a (100) superlattice of rutile TiO2 and ZrO2 (2 and 2 cation planes in turn, stress-free, space group Pc) was studied in r2SCAN+rVV10 (remark: not checked against measurements), where its O contribution to the valence band maximum equals 0.99, its fractional contribution of titanium to the conduction band edge equals 0.90 and its fractional contribution of oxygen to the conduction band edge equals 0.06.